We ran r²SCAN+rVV10 on RbCaLaBr6 (P-31c, no. 163) and found that its mean Rb Bader volume is 29.8 Å³, its mean Ca Bader volume is 13.7 Å³, its mean La Bader volume is 21.8 Å³ and its mean Br Bader volume is 45.2 Å³.
When Zr5Ga2Bi2 (Cmce, no. 64) is calculated with r²SCAN, the mean Zr Bader volume is 17.2 Å³, the mean Ga Bader volume is 23.3 Å³ and the mean Bi Bader volume is 34.5 Å³.
We ran r²SCAN on Ba5PtAu2O (Cmc21, no. 36) and found that its mean Ba Bader volume is 31.8 Å³, its mean Pt Bader volume is 41.8 Å³, its mean Au Bader volume is 46.7 Å³ and its mean O Bader volume is 18.6 Å³.
We ran r²SCAN on TaVRuGa (F-43m, no. 216) and found that its mean Ta Bader volume is 15.0 Å³, its mean V Bader volume is 11.2 Å³, its mean Ru Bader volume is 19.4 Å³ and its mean Ga Bader volume is 14.0 Å³.
We ran r²SCAN+U on RaNi3V2O8(OH)2 (R-3m, no. 166) and found that its mean Ra Bader volume is 28.6 Å³, its mean Ni Bader volume is 8.5 Å³, its mean V Bader volume is 7.5 Å³, its mean O Bader volume is 13.9 Å³ and its mean H Bader volume is 1.6 Å³.
When MgGa2 (P63/mmc) is calculated with r²SCAN, the mean Mg Bader volume is 6.8 Å³ and the mean Ga Bader volume is 24.2 Å³.
We ran r²SCAN on SrRhAgP (P4/nmm) and found that its mean Sr Bader volume is 19.8 Å³, its mean Rh Bader volume is 16.5 Å³, its mean Ag Bader volume is 27.3 Å³ and its mean P Bader volume is 21.9 Å³.
When Sc3Pd5Zn (P63/mcm, no. 193) is calculated with r²SCAN, the mean Sc Bader volume is 10.2 Å³, the mean Pd Bader volume is 20.9 Å³ and the mean Zn Bader volume is 14.4 Å³.